Formula; Space group; System; Functional; Remark; Result
cluster-model (Si10, H-capped, (100)-like) edge Si(OH)2-Si bond under oxidation by H2O2 with F⁻ in aqueous solution; -; 3 further explicit waters, etchant at 1 mol/L, its parts already together, multistep oxidation; ωB97M-V/C-PCM//B3LYP-D4; this method missed its lab check; ΔG_PC relative to isolated reactants (T = 25 °C) -515.9 kJ/mol
amorphous In2O3; -; "O atom (bonded to 4 In; 2.55 Å from the defect) at two interstitial H from a split H2 (charge 0; as one H on metal and a hydroxyl; the metals nearest to either H are In at 1.9 Å, In at 2.1 Å, In at 2.6 Å, In at 2.6 Å and In at 3.1 Å)"; r²SCAN; "not checked against measurements; a learned potential made the glass; includes a lasting rearrangement of the glass; with the core hole its sign may differ"; "O 1s binding energy shift without final-state effects, relative to the O average in the defect-free film -0.33 eV; O 1s BE shift (initial state only, same atom, defective minus pristine) -0.21 eV"
F interstitial segregant at the (112)[1-10] symmetrical tilt grain boundary in C11b-type WSi2; -; one solute atom per 0.82 nm²; GGA-PBEsol; "not checked against measurements; on the faces it's nearly two separate defects"; Δ(2γ_int) per solute atom in the Rice-Wang model, solute at its most stable site on either fracture surface (negative = embrittling) -3.50 eV
adsorbed AlH2(Me-amd) on copper (111); -; Me-amd: N,N'-dimethylacetamidinate; RPBE//rev-vdW-DF2; "the same calculation in rev-vdW-DF2 missed its lab check; some starts fell apart, so it may be short-lived"; "E_ad (negative = bound) 0.45 eV; formation energy (reference phases: Al(s), CH4(g), NH3(g), H2(g)) 5.43 eV"
GaN; -; Li–Zn defect pair (Li_Ga–Zn_Ga), charge -1, spin 1, about Cs symmetry, nucleus: N with 2 Ga at 1.92 Å, 1 Zn at 2.00 Å and 1 Li at 2.19 Å, 3.56 Å from the atom with the most spin; r²SCAN on HSE06 geometries; in a test radical the isotropic part was over 25% off the all-electron value; "a_iso(¹⁴N) 23.8 MHz; dipolar hyperfine coupling T of ¹⁴N (A∥ = A_iso + 2T) 16.1 MHz"
initially clean W(110) surface with Cl at a coverage of 7.1 × 10¹⁴ cm⁻²; -; recoil ejection of W from the surface, kick along the outward normal to the W atom, which has 10 W-W and 2 W-Cl bonds to the surface and lies 1.93 Å below the highest atom, 0.85 nm² cell at 0 K; r²SCAN molecular dynamics; "this method missed its lab check on differences between elements' cohesive energies; the free atom's calculated spin isn't the real one's; it probably has to squeeze past another atom"; recoil ejection threshold for W leaving as WCl 12.8 eV
amorphous In-Ga oxide (In:Ga = 1:1); -; "O atom (neighbours Ga at 1.86 Å (which has 4 O), Ga at 1.95 Å (4 O), In at 2.06 Å (6 O); 2.61 Å from the defect) at an O vacancy holding two H (charge 0; as two H on metals; the missing O was bonded to 2 In and 1 Ga; nearest metals Ga at 1.7 Å, In at 2.2 Å, In at 2.2 Å, In at 3.6 Å and Ga at 3.7 Å)"; r²SCAN ΔSCF; "not checked against measurements; a learned potential made the glass"; O 1s BE shift vs. mean O BE of the defect-free film -0.28 eV
the aqueous cleavage of the Si-Br bond of Si(SiH3)3-Br (a cluster model of silicon after a halogen's etch) by water; -; 6 further explicit waters, in pure water, associative path; PBE0-D3(BJ)/SMD//B3LYP-D4; this method missed its lab check; "reactant-complex free energy at 25 °C, referenced to the free reactants 26.3 kJ/mol; ΔG_IM relative to the sum of the isolated reactants (adduct intermediate, T = 25 °C) 8.9 kJ/mol; Gibbs energy of the Si–Br cleavage/H-transfer transition state TS2 at 25 °C relative to the reactants at infinite separation 7.7 kJ/mol; ΔG_PC relative to isolated reactants (T = 25 °C) -17.5 kJ/mol"
4H-SiC; P63mc; Ga on Si's site next to interstitial H, 4H polytype, charge -1, spin 1/2, on the quasi-cubic site of Si, about Cs symmetry; PBEsol on HSE06 geometries; this charge is never the stable one; "N↑ − N↓ summed over all C atoms 0.37 electrons; N↑ − N↓ summed over all Ga atoms 0.01 electrons; N↑ − N↓ summed over all H atoms 0.42 electrons; N↑ − N↓ summed over all Si atoms 0.20 electrons"
O-transfer step from adsorbed HCOOH to the Ir(100) surface, HCOOH* → CHOH* + O*; -; -; rev-vdW-DF2; not checked against measurements; energy of reaction with all species adsorbed separately -0.16 eV
ZrO2(-111) (monoclinic, hydroxylated, bridging OH at 4.5 nm⁻²); -; N atom (bonded to N and C) of intact adsorbed benzotriazole, coverage 0.75 per nm²; r²SCAN ΔSCF on r²SCAN+rVV10 geometries; "its lab check passed, but had no case like this; at best metastable, as a reacted form is lower; a bond of the surface opens"; E_B(N 1s) (adsorbate-free surface E_vac = 0, calibrated to one experimental line) 404.42 eV
interstitially incorporated Ti close to where the SiO2 film meets the Si(001) substrate in model 2; -; 1.0 Å into the Si from interface 1, bonded to 3 O + 1 Si at charge +2, bonded to 3 O + 1 Si at charge -1; HSE; "one site in one model; a metastable level; includes rebonding"; "defect level for the vertical transition from charge 0 to -1, measured from the silicon valence band edge 1.20 eV; energy gained by relaxing the defect in charge state -1 from the geometry of charge state 0 0.46 eV; defect level for the vertical transition from charge -1 to 0, measured from the silicon valence band edge 0.69 eV; energy gained by relaxing the defect in charge state 0 from the geometry of charge state -1 0.05 eV; offset ΔQ of the potential energy minima in the configuration coordinate diagram, 0/-1 10.1 amu^½ Å"